Simulation summary

When Al8Ni3Rh3Ru2 in P4/mmm (P4/mmm ordering, 67% unlike pairs) is calculated with HSE03+SOC (remark: doubtful: it includes the strain energy of another functional's geometry), the energy difference ΔE with respect to the P4/mmm arrangement having 50% dissimilar-atom pairs is 17.19 meV/atom.